{"compound": "α-cristobalite SiO₂(101) with single silanols (one OH per surface Si) at 4.9 per nm²", "system": "reaction O-HfCl3* + AcOH → O-HfCl2(OAc)* + HCl (co-reactant's ligand exchange; following O-H* + HfCl4 → O-HfCl3* + HCl; the grafted Hf is bonded to one O and one OH of the surface), 1.63 nm² cell", "method": "HSE06-D3(BJ)//r2SCAN+rVV10", "remark": "not checked against measurements", "adsorption energy before reaction (negative if bound) [eV]": -1.24, "reaction energy (from the separated reactants to the separated products) [eV]": -0.27}
{"compound": "Si on Hf's site near the interface of monoclinic HfO2(001) on amorphous SiO2", "system": "0.4 Å into the monoclinic HfO2 from interface 2, at a site bonded to 7 O", "method": "hybrid DFT (HSE06)", "remark": "one site in one model; a metastable level; includes a wider rearrangement of the stack; involves a charge at which the stack's own anions bond to each other; this method missed its lab check", "transition level above valence band of monoclinic HfO2 (+2/+1) [eV]": 1.60, "transition level below conduction band of monoclinic HfO2 (+2/+1) [eV]": 4.08, "transition level above valence band of amorphous SiO2 (+2/+1) [eV]": 2.21, "transition level below conduction band of amorphous SiO2 (+2/+1) [eV]": 5.26}
{"compound": "the reaction AlCl2* → AlCl* + Cl* on Al/Co-terminated CoAl(110) precovered with 5.5 P per nm²", "system": "0.91 nm² cell", "method": "RPBE//rev-vdW-DF2", "remark": "may include the slab's own magnetism; the saddle has no imaginary mode on a rigid slab; the surface itself rearranges", "reverse activation barrier from the separately adsorbed products [eV]": 0.16}
{"compound": "3C-SiC", "space_group": "F4̄3m", "system": "Fe_Si, net spin 4 μB at charge 0 and 5 μB at charge -1", "method": "DD-r2SCAN", "remark": "such values missed their lab check", "vertical emission energy if radiative (electron capture at charge 0) [eV]": 1.19, "vertical photoionization energy (electron release from charge -1) [eV]": 1.77, "vertical emission energy if radiative (hole capture at charge -1) [eV]": 0.84, "vertical photoionization energy (hole release from charge 0) [eV]": 1.41}
{"compound": "reaction of OH⁻ with the SiGe oxide model cluster Ge(OH)₃-OSiH₃ in water that breaks the Ge–O bond", "system": "1 further explicit water, etchant at 1 mol/L, associative path", "method": "ωB97M-V/SMD//B3LYP-D4", "remark": "this method missed its lab check; with so few waters the barrier may be far off", "gas-phase electronic part of the Gibbs energy barrier at 25 °C [kJ/mol]": 7.5, "continuum solvation part of the Gibbs energy barrier at 25 °C [kJ/mol]": 25.1, "zero-point part of the Gibbs energy barrier at 25 °C [kJ/mol]": -1.5, "thermal enthalpy part of the Gibbs energy barrier at 25 °C [kJ/mol]": -3.0, "entropic (-TΔS) part of the Gibbs energy barrier at 25 °C [kJ/mol]": 4.7}
{"compound": "rhombohedral LaAlO₃", "system": "Sr_La, in its lowest form at each charge", "method": "hybrid DFT (HSE06)", "remark": "rough, as the host's stress is far from linear; the supercell may bias an open shell's anisotropy; not checked against measurements", "lowest principal value of the elastic dipole (positive if it expands the crystal) (charge +1, Fermi level at the valence band top) [eV]": -2.1, "middle principal value of the elastic dipole (positive if it expands the crystal) (charge +1, Fermi level at the valence band top) [eV]": 1.3, "highest principal value of the elastic dipole (positive if it expands the crystal) (charge +1, Fermi level at the valence band top) [eV]": 5.9}
{"compound": "RuAl", "space_group": "Pm3̄m", "system": "randomly distributed substitutional Re on Al sites, 11.8 per 100 lattice sites, or 24% of the Al sites, atoms at rest, averaged over directions", "method": "r2SCAN + Kubo-Greenwood on PBEsol geometries", "residual resistivity [μΩ cm]": 203, "residual resistivity per defect concentration [μΩ cm per % of sites]": 17}
{"compound": "diamond-cubic Ge", "system": "As_Ge-Bi_Ge pair, net spin 1 μB at charge +1 and 0 μB at charge 0", "method": "hybrid DFT (HSE06)", "remark": "one charge is never the lowest (negative U); it has rearranged away from the named sites", "transition level above valence band (+1/0) [eV]": 0.17, "transition level below conduction band (+1/0) [eV]": 0.63}
{"compound": "solid Os(C6H8)(C6H6) (C6H8 has SMILES C1=CCCC=C1)", "system": "molecular crystal, space group P212121, 4 formula units per primitive cell, hypothetical packing copied from the Ru analogue", "method": "rev-vdW-DF2", "remark": "this method missed its lab check on differences between like compounds; this functional's sublimation energies depend on the pseudopotentials", "sublimation enthalpy at 298 K [kJ/mol]": 97.2}
{"compound": "Pt(110)/m-Hf₀.₅Zr₀.₅O₂(001) (P21/c)/Pt(110) capacitor under short-circuit boundary conditions", "system": "8 cation planes thick, ordered alloy, clamped to the polar phase's lattice, twofold axis a along the polar phase's long axis, fcc Pt strained to fit the film, abrupt single-domain model, at the wider of its two interfaces", "method": "r2SCAN+rVV10", "remark": "not checked against measurements; the electrode is strained by up to 5.7%; an electrode reconstructed", "distance from the film's outermost cations to the electrode's first plane [Å]": 2.57, "buckling of the electrode's first plane [Å]": 0.91, "Bader charge of the nearer half of the electrode [e/nm²]": -0.54, "mean Bader charge of the film's outermost O [e]": -1.15, "greatest height of the film's O beyond its outermost cations [Å]": 1.19}
{"compound": "ferroelectric LiTaO₃", "space_group": "R3c", "system": "Co_Li", "method": "r2SCAN with HSE06 band edges", "remark": "such peaks were too low in GaN; this method missed its lab check on levels", "emission peak if radiative (electron capture at charge +3) [eV]": 3.33}
{"compound": "gaseous WCl4(OiPr)2", "system": "name: tetrachlorodiisopropoxotungsten", "method": "PBE0-D3(BJ)//ωB97X-D3(BJ)", "remark": "not checked against measurements; the ion is at best metastable", "adiabatic ionization energy [eV]": 9.02}
{"compound": "alpha-Al2O3", "space_group": "R-3c", "system": "interstitial Cu, net spin 2 μB at charge +3 and 1 μB at charge +2", "method": "DD-r2SCAN", "remark": "such values missed their lab check", "relaxation energy (charge +3, from the geometry of charge +2) [eV]": 1.30, "Huang Rhys factor (charge +3, from the geometry of charge +2)": 17, "effective phonon energy (charge +3, along the +3/+2 configuration coordinate) [meV]": 70, "relaxation energy (charge +2, from the geometry of charge +3) [eV]": 1.41, "Huang Rhys factor (charge +2, from the geometry of charge +3)": 18, "effective phonon energy (charge +2, along the +3/+2 configuration coordinate) [meV]": 72}
{"compound": "substitutional Hf at a lattice site 4.0 Å below the ferromagnetic Ni(111) surface", "method": "RPBE on rescaled rev-vdW-DF2 geometries", "remark": "the same calculation in rev-vdW-DF2 missed its lab check on pure metals", "substitution energy (Hf taken from solid Hf, Ni returned to ferromagnetic solid Ni) [eV]": -1.08}
{"compound": "the gas-phase ion-pair formation e⁻ + Cr(CO)5(CNMe) → Cr(CO)4(CNMe)⁻ + CO⁺ + e⁻", "system": "CNMe: methyl isocyanide", "method": "r2SCAN-D4//ωB97X-D3(BJ)", "remark": "not checked against measurements", "thermochemical threshold energy at 0 K [eV]": 13.82}
{"compound": "clean C54 TiSi₂(001) surface", "system": "surface Ti atom (bonded to 8 Si, and to N of the adsorbate; 0.1 Å above the adsorbate-free surface's top heavy atom; one of 2 alike) beside reacted TiCp(NMe2)3 (split into C6H18N3Ti (on Si and Ti) and C5H5 (on Ti)), coverage 0.64 per nm²", "method": "r2SCAN ΔSCF on r2SCAN+rVV10 geometries", "remark": "its lab check passed, but had no case like this; the thin slab distorts; the surface is metastable, as it has a lower form; other products may be lower", "core-level Ti 2p3/2 binding-energy shift (relative to the substrate's own line) [eV]": 0.74, "initial-state part of the Ti 2p3/2 shift (relative to the substrate's own line) [eV]": 1.07, "final-state (screening) part of the Ti 2p3/2 shift (relative to the substrate's own line) [eV]": -0.33}